Computed values

ScVRu (Cmcm) | DFT-r2SCAN | average vanadium spin moment with its induced spin polarisation included 1.09 μB
ScFeAl4 (Pmma) | DFT-r2SCAN (remark: With all its spins parallel, the crystal lies 18 meV per spin above this order in r2SCAN, which is far less than in the model. So its spins don't follow the model, and none of these values can be relied on) | average iron spin moment with its induced spin polarisation included 0.76 μB
cubic Cu3O12Ti4Y (#204) | DFT-r2SCAN | average copper spin moment with its induced spin polarisation included 0.66 μB
monoclinic CrNaO4Sr (#11) | r2SCAN+U | average chromium spin moment with its induced spin polarisation included 1 μB